First-principles data

Task: estimate the r²SCAN result for the (331) surface of antifluorite rubidium(I) oxide [Fm-3m].
Answer: surface energy γ 0.26 J/m2